When GeBrCl (Pc, no. 7) is calculated with optB86b-vdW, the calculated least direct gap is 2.47 eV.